Compound & Symmetry & System & Method & Remark & Result \\
\hline
decomposition of *B2 to 2 *B over IrSi(011) with Si termination (axis convention b < a < c) & - & - & harmonic transition-state theory on rev-vdW-DF2 & this method missed its lab check on barriers & log10 of the forward rate constant in s⁻¹ at 200 °C -1.4; log10 of the forward rate constant in s⁻¹ at 300 °C 1.1; log10 of the forward rate constant in s⁻¹ at 400 °C 2.9; log10 of the reverse rate constant in s⁻¹ at 300 °C, per site at unit coverages 9.1 \\
Me-amd overlayer on the mixed Al/Rh-terminated (110) face of RhAl & - & 1.77 nm² cell, Me-amd: N,N'-dimethylacetamidinate & rev-vdW-DF2 & not checked against measurements & coverage-dependent average formation energy per adsorbate, θ = 0.6 nm⁻², relative to CH₄, NH₃ and H₂ in the gas phase 3.13 eV; coverage-dependent average formation energy per adsorbate, θ = 1.1 nm⁻², relative to CH₄, NH₃ and H₂ in the gas phase 3.15 eV; coverage-dependent average formation energy per adsorbate, θ = 1.7 nm⁻², relative to CH₄, NH₃ and H₂ in the gas phase 3.17 eV; coverage-dependent average formation energy per adsorbate, θ = 2.3 nm⁻², relative to CH₄, NH₃ and H₂ in the gas phase 3.19 eV; coverage-dependent average formation energy per adsorbate, θ = 2.8 nm⁻², relative to CH₄, NH₃ and H₂ in the gas phase 3.23 eV; coverage-dependent average formation energy per adsorbate, θ = 3.4 nm⁻², relative to CH₄, NH₃ and H₂ in the gas phase 3.26 eV \\
amorphous multicomponent oxide with In, Ga and Zn cations in a mole ratio of 1:1:4 & - & O atom (bonded to 1 In and 2 Zn; 3.74 Å from the defect) at an O vacancy holding two H (charge +2; as one H on metal and a hydroxyl; the missing O was bonded to 1 In and 3 Zn; nearest metals Zn at 1.9 Å, Zn at 2.0 Å, Zn at 2.4 Å, In at 2.6 Å and Ga at 3.1 Å) & HSE06 on r2SCAN geometries & such values missed their lab check; a learned potential made the glass & C_Q(¹⁷O) 5.61 MHz \\
gas-phase dissociative ionization e⁻ + BMe(NH2)2 → B(NH2)2 + CH3⁺ + 2 e⁻ & - & - & PBE0-D3(BJ)//ωB97X-D3(BJ) & not checked against measurements & thermochemical onset at 0 K 14.32 eV \\
W_2 cluster on H-terminated Si₀.₅Ge₀.₅(100)-(2×1) (one H per dimer atom) & - & energetically lowest form found, including reactive binding to the surface & rev-vdW-DF2 & the same calculation in r2SCAN+rVV10 missed its lab check; it reacts with the surface, and a lower structure may well be missing & island binding energy per atom with respect to well-separated adatoms (> 0 if bound) 1.18 eV; per-atom energy with the bulk metal as zero 2.58 eV; average energy per atom needed to remove all atoms of the cluster from the surface to vacuum as free atoms 6.15 eV \\
MoOF adsorbed on Mo(321) & - & - & detailed balance with unit sticking on RPBE//rev-vdW-DF2 & the same calculation in rev-vdW-DF2 missed its lab check on binding energies & log10(kd/s⁻¹) for desorption at 200 °C -34.7; log10(kd/s⁻¹) for desorption at 300 °C -25.4; log10(kd/s⁻¹) for desorption at 400 °C -18.9 \\
InP (indium phosphide) & F4̄3m & pulled along [111] under a steady isostatic pressure of 4 GPa, otherwise free to deform, stress and strain zeroed after pressurization & DFT-r2SCAN & - & ΔH at tensile strain ε = 1% 0.9 meV per atom; ΔH at tensile strain ε = 2.5% 5.7 meV per atom; ΔH at tensile strain ε = 5% 22.5 meV per atom; ΔH at tensile strain ε = 7.5% 50.2 meV per atom; ΔH at tensile strain ε = 10% 88.0 meV per atom; ΔH at tensile strain ε = 12.5% 134.7 meV per atom \\
α-cristobalite SiO₂(101) with 4.9 Q3 silanols (single Si-OH) per nm² & - & reaction O-WCl4* + GeH4 → O-WHCl3* + GeH3Cl (ligand swap with a co-reactant; following O-H* + WCl5 → O-WCl4* + HCl; the grafted W is bonded to one O and one OH of the surface), periodic surface cell, 1.63 nm² & r2SCAN+rVV10 & - & zero-point vibrational contribution to the activation energy out of the adsorbed precursor state -0.02 eV; ZPE correction to the transition state energy, referenced to the separated reactants 0.02 eV; zero-point vibrational energy (ZPVE) correction to the adsorption energy of the reactant before it reacts 0.04 eV; change in the reaction energy on including ZPE, for separated reactants going to separated products 0.01 eV \\
O₂_ad → 2 O_ad on Rh(111) with a preadsorbed Cl layer of 6.0 atoms nm⁻² & - & cell cross-section 1.01 nm^2 & r2SCAN+rVV10//rev-vdW-DF2 & not checked against measurements; the slab's lower magnetic state isn't used & surface reaction energy ΔE, each adsorbate in its own cell -2.21 eV \\
bare W(110) slab & - & reaction Mo(NtBu)2(NMe2)2 → Mo(NtBu)2(NMe2)* + NMe2* (Mo(NtBu)2(NMe2)2 = bis(tert-butylimido)bis(dimethylamido)molybdenum) at a full inhibitor layer of butanethiol (bound by BuSH → C4H9* + S* + ½ H2; 2.7 per nm²), less one molecule per cell,, 10 Pa gas pressure, 1.48 nm² cell & transition-state theory on rev-vdW-DF2//r2SCAN+rVV10 & not checked against measurements; with estimated vibrations & Arrhenius activation energy of the reaction from the adsorbed state at 250 °C 0.51 eV; log10 of the forward rate constant from the adsorbed state (s⁻¹) at 250 °C 4.3; log10(k_−1/s⁻¹) for the reverse step at 250 °C 11.5; log10 of the one-way (forward) rate per site in s⁻¹ at 250 °C, with no reverse reaction -3.7 \\
amorphous Si₃N₄ with 4.3×10¹⁴ cm⁻² NH₂ and 4.3×10¹⁴ cm⁻² NH & - & reaction N-H* + SiH(NMe2)3 → N-SiH(NMe2)2* + HNMe2 (SiH(NMe2)3 = tris(dimethylamino)silane), simulation cell cross-section 1.16 nm² & ωB97M-V//r2SCAN+rVV10 & r2SCAN+rVV10 missed its lab check on barriers; its edge-sharing tetrahedra may be unusually reactive; one patch of a glass that a learned potential made; the slab has a lower form & ETS relative to the separated reactants 0.49 eV \\
a-HfO₂ with a surface OH coverage of 6.7 per nm² & - & tricarbonyl(trimethylenemethane)ruthenium adsorbed on a full inhibitor layer of 3-hexyne (bound by hexyne + H* → C6H11*; 2.5 per nm²), simulation cell cross-section 1.19 nm² & r2SCAN+rVV10 & one patch of a glass that a learned potential made & shortest distance from the molecule's O to the surface's H 2.00 Å; vertical position of the precursor's Ru atom relative to the topmost non-hydrogen atom of the unperturbed layer, positive above 1.4 Å; Q_Bader(adsorbate) -0.01 e \\
bare α-Al2O3(0001) & - & etch step *Al + *OH + HBr(g) → *Al-Br + H2O(g) (HBr turning OH into H2O; once the site has reacted with 1 HBr), 1.37 nm² cell & r2SCAN+rVV10 & - & length of the newly formed Al–Br bond in the product 2.28 Å \\
SiO2 on Si(001) under 1.5% biaxial tension & - & mean line of the regular O atoms inside the amorphous SiO2 in a stack & HSE06 ΔSCF & one small model of the interface & EB(O 1s) relative to the Si VBM, calibrated with one experimental line 532.43 eV \\
first intermediate in the aqueous cleavage of the Si-N bond of Si(NH2)3-NHSiH3 (a cluster model of silicon nitride) by water (helped by acetic acid) & - & 3 further explicit waters, etchant at 1 mol/L, associative path; at this point: adduct & B3LYP-D4/C-PCM & - & Si–N_LG distance (LG: leaving group) 1.753 Å; Si-O bond length (entering group) 1.864 Å; angle between the newly formed bond and the leaving-group bond 89 deg \\
InGaZnO4 & P2/m & vacancy of Zn, with its cations ordered, net spin 0 μB at charge 0 and 1 μB at charge -1, in a metastable form at charge 0 & HSE06 + one-dimensional multiphonon theory & one charge is never the lowest (negative U); may be a broken-symmetry spin state; the carrier changes its orbital on the way; from an extrapolated curve; near or past the s-wave limit, so it only shows fast capture; such values missed their lab check badly, and real capture can be far faster & direct NMP hole capture cross section, 300 K, charge state -1 6.8e-13 cm²; direct NMP hole capture cross section, 150 K, charge state -1 1.5e-12 cm²; direct NMP hole capture cross section, 450 K, charge state -1 4.1e-13 cm²; hole capture coefficient Cp at 300 K by direct multiphonon capture, initial charge state -1 5.5e-06 cm³/s; thermal activation energy of σp near 300 K, hole capture by the defect in charge state -1 -0.03 eV \\
elementary step SiO* → O* + Si* on the Si-terminated Mo₅Si₃(110) slab & - & - & optB88-vdW//rev-vdW-DF2 & not checked against measurements & surface reaction energy ΔE, each adsorbate in its own cell -0.12 eV \\
the gas-phase reaction Ti(tBu)(OMe)3 → Ti(OMe)3 + tBu & - & - & ωB97M(2)//PBE0-D3(BJ) & - & bond dissociation enthalpy at 298 K 210.3 kJ/mol \\
Ca + Sr system (two neutral atoms in free space) & - & lowest-lying state found, measured from the free-atom dissociation limit & scalar-relativistic Hartree-Fock & not checked against measurements & E_int at R = 3.25 Å 0.728 eV; E_int at R = 3.5 Å 0.502 eV; E_int at R = 3.75 Å 0.302 eV; E_int at R = 4 Å 0.130 eV \\
amorphous In-Ga oxide (In:Ga = 1:1) & - & In atom (bonded to 6 O and 1 H; to 6 O without the defect; 2.30 Å from the defect) at interstitial H (charge -1; as H on metal; nearest metals Ga at 1.7 Å, Ga at 2.2 Å, In at 2.3 Å, In at 2.9 Å and Ga at 3.1 Å) & LAK on r2SCAN geometries & such values missed their lab check, which had only other elements; a learned potential made the glass; usually not the lowest form at this charge; includes a lasting rearrangement of the glass & nuclear quadrupole interaction constant C_Q(¹¹⁵In) -185 MHz \\
rock salt GaN with Ge on 18.8% of the cation sites and compensating vacancies on 6.25% of the cation sites & - & stress-free, one quasi-random Ga36Ge9N48 cell & HSE06 on r2SCAN+rVV10 geometries & the same calculation in r2SCAN+rVV10 missed its lab check & energy relative to the wurtzite phase 742.2 meV per formula unit \\
Zr substituting for one Si atom at a depth of 2.5 Å in Si-terminated tetragonal MoSi₂(112) & - & - & BEEF-vdW on rescaled rev-vdW-DF2 geometries & the same calculation in rev-vdW-DF2 missed its lab check on pure metals & Zr_Si defect formation energy with chemical potentials from solid Zr and solid Si 1.10 eV; E_seg (vs. equivalent site 4.4 Å deep, negative when this site is preferred) -0.24 eV \\
interstitial H in amorphous In-Ga-O with an In/Ga atomic ratio of 1/2 & - & N = 180 atoms, sample 6, EF − E_CBM = 0, with respect to ½H₂ & HSE06 (relaxed in HSE06) & a learned potential made the glass; not checked against measurements & ΔEf of the most stable configuration among the sites, q = +1 -0.71 eV; formation energy at the most stable site in charge state -1 (hydride only at charge -1) 0.45 eV; E_form at the most stable site (OH beside 2 trapped e⁻, q = -1) -0.01 eV \\
reaction B(SiH₃)₃(g) + e⁻ → B(SiH₃)₂⁺(g) + SiH₃(g) + 2e⁻ & - & - & r2SCAN-D4//ωB97X-D3(BJ) & not checked against measurements & thermochemical onset at 0 K 10.69 eV \\
α-aluminum fluoride & - & ruthenium in an interstitial position & DFT-r2SCAN & the spin is unsure; a lower state may be missing & Ru site-projected magnetic moment inside the PAW augmentation sphere, defect charge -1 0.94 μ_B \\
SiHN(CH₃)₂ on the Co/Si-terminated (100) surface of CoSi & - & - & rev-vdW-DF2 & this method missed its lab check & ΔE_form (ref. CH₄(g), NH₃(g), SiH₄(g), H₂(g)) 0.07 eV \\
the gas-phase reaction SiCl3(CH2CH2CH3) + Si(OH)(NH2)3 → Si(NH2)3(OSiCl2(CH2CH2CH3)) + HCl & - & second reactant: a molecular model of a silanol on nitride; surface modeled: silicon nitride & PBE0-D3(BJ)//ωB97X-D3(BJ) & not checked against measurements; part of the path wasn't followed, so the barrier may be higher & enthalpy of activation at 298 K (singlet pathway, from separated reactants) 33.5 kJ/mol \\
dissociation of WF₃Cl₃ into WF₃Cl₂ and Cl in the gas phase & - & - & B2GP-PLYP-D3(BJ)//ωB97X-D3(BJ) & not checked against measurements & ΔE_diss(0 K) 2.76 eV \\
amorphous multicomponent oxide with In, Ga and Zn cations in a mole ratio of 1:2:1 & - & Zn atom (bonded to 3 O; to 4 O without the defect; 1.51 Å from the defect) at an O vacancy (charge 0; the missing O was bonded to 1 Ga and 3 Zn; nearest metals Zn at 1.5 Å, Zn at 1.6 Å, Zn at 1.6 Å, Ga at 2.7 Å and In at 3.5 Å) & HSE06 on r2SCAN geometries & such values missed their lab check; a learned potential made the glass; the sign means little, as η is near 1 & C_Q (e²qQ/h) of ⁶⁷Zn 22.2 MHz \\
the aqueous cleavage of the In-O bond of In(OH)F(H2O)-OIn(OH)2(H2O) (a cluster model of In2O3) by acid hydrolysis with H3O⁺ & - & 3 further explicit waters, etchant at 1 mol/L, hydrolysis & r2SCAN-D4/SMD//B3LYP-D4 & this method missed its lab check; the change with temperature is unreliable; the metal has fewer neighbors than in many solids, so may react far more easily than its film; the metal may hold too few waters; ωB97M-V's barriers on metals are below measured ones; forms with a further bridge, which can be much lower, were left out & log10 of the Eyring rate constant per bond (s⁻¹) at 80 °C and 1 M etchant 5.0; log10 of the Eyring rate constant per bond (s⁻¹) at 160 °C and 1 M etchant 6.2 \\
bare Ru(0001) slab & - & reaction Ru(tmm)(CO)3 → C7H5O3Ru* + H* (by C-H scission; Ru(tmm)(CO)3 = tricarbonyl(trimethylenemethane)ruthenium) at a full inhibitor layer of butanethiol (bound by BuSH → C4H9S* + ½ H2; 5.7 per nm²), 10 Pa gas pressure, 1.57 nm² cell & transition-state theory on optB88-vdW//r2SCAN+rVV10 & not checked against measurements; from a constrained structure, not a true saddle; the inhibitors move aside, over an unknown barrier; with estimated vibrations & log10 of the forward rate constant from the adsorbed state (s⁻¹) at 250 °C -35.0 \\
amorphous In-Ga-Zn oxide (In:Ga:Zn = 1:1:2) & - & In atom (bonded to 6 O; 3.76 Å from the defect) at interstitial H (charge -1; as H on metal; nearest metals In at 1.8 Å, In at 1.9 Å, Zn at 2.2 Å, Zn at 2.9 Å and Zn at 3.2 Å) & LAK on r2SCAN geometries & such values missed their lab check, which had only other elements; a learned potential made the glass; usually not the lowest form at this charge; includes a lasting rearrangement of the glass & nuclear quadrupole interaction constant C_Q(¹¹⁵In) 156 MHz \\